Computed values

Calculations on the (10-10) surface of V3OsBe8 (P3m1, No. 156) with r²SCAN yield an E_surf of 3.23 J/m2.